## Pt2CoNiAl4 in P4mm
hybrid DFT (HSE06) results
near-Fermi-level density of states (DOS, window half-width ≈ 0.2 eV): 0.305 states/eV per atom